Computed values

## O_i near the SiO2/Si3N4 interface, within amorphous Si3N4, 1.4 Å off interface 2, attached to 2 Si in charge state q = +2, to 2 Si in charge state q = -2
HSE results
remark: one site in one model
net spin moment, q = 0: 0.00 μB
d(O–Si), shortest bond of the O atom, q = 0: 1.616 Å
IAO charge of the O atom, charge state 0: -0.91 e